First-principles data

HSE06 gives TbGdRb2Te4 [P-3m1, #164] (remark: 4f levels left out) a computed minimum direct band gap of 1.98 eV.

HSE06 gives PaGaInCl6 [P-31c, #163] a computed minimum direct band gap of 3.38 eV.